Crystal & Space group & Case & Theory & Remark & Result & experimental value \\
\hline
zinc-blende InP & F-43m & +6.75% shear strain between [001] and [110] & PBEsol+D3 & - & hole mass (harmonic mean over directions) 0.131 m_e; energy relative to the unstrained cell 15.32 meV/atom; shear stress 2.867 GPa & unstrained InP (F-43m): hole mass = 0.56 m_e (300 K) \\
trigonal NaLiZnS$_2$ & P3m1 & on the lattice of NaLiZnSe2 & GGA-PBEsol & - & hole mass (harmonic mean over directions) 0.657 m_e & - \\
monoclinic MgZn$_2$Cl$_6$ & C2/m & -2.25% biaxial strain in the (001) plane, other dimensions held & rVV10 & doubtful & hole mass (harmonic mean over directions) 1.386 m_e & - \\
orthorhombic LuInS$_3$ & Cmc2$_1$ & - & r²SCAN & - & hole mass (harmonic mean over directions) 0.595 m_e & - \\